DFT results

NpRb4O6 (R-3c, no. 167); r2SCAN; electron effective mass along c 32 mₑ